| compound | space group | theory | elastic constant C44 [GPa] | Poisson's ratio (Hill average) | longitudinal speed of sound in a polycrystal [km/s] | transverse speed of sound in a polycrystal [km/s] | elastic Debye temperature [K] |
|---|---|---|---|---|---|---|---|
| Ba3EuTi4O10 | I4/mmm | MACE-MPA-0 (machine-learned potential) | 51.21 | 0.285 | 5.810 | 3.188 | 431.4 |